Simulation summary

r2SCAN molecular dynamics predicts that one impact of a neutral 25 eV Br atom on rearranged form of amorphous Si3N4 with F and NH (incident along the normal, on a line that passes 1.77 Å from H 0.7 Å above the top and 1.30 Å from N at the top, slab at 0 K) (remark: one trajectory, not a mean; a learned potential made the glass) has a max. Br depth relative to the highest host atom (positive below, negative above) of 0.84 Å, a r_min(projectile–F) over the trajectory of 2.71 Å, a r_min(projectile–H) over the trajectory of 1.99 Å, a r_min(projectile–N) over the trajectory of 1.86 Å, a r_min(projectile–Si) over the trajectory of 1.77 Å and a highest recoil energy among the slab's silicon atoms of 5.03 eV.